Calculated properties

| Formula | Symmetry | Theory | Average bond length from Bi to its 4 closest atoms [Å] |
|---|---|---|---|
| Na2Ag4NbBiTe8 | No. 38 | PBEsol | 2.863 |